Calculated properties

The (1 0 0) facet of ordered In0.4Al0.6Sb [I-4m2] (6.7 Å film) was studied in HSE06, where its mean nearest-neighbor separation equals 2.708 Å, its film thickness t from the outermost nuclear positions equals 5.098 Å and its shortest interatomic distance equals 2.659 Å. Within PBEsol, a free-standing 2D crystal of SrS2O6 (strontium dithionate) [R3] (3 layers) (remark: doubtful) is found to have an electron affinity (EA) of 2.44 eV.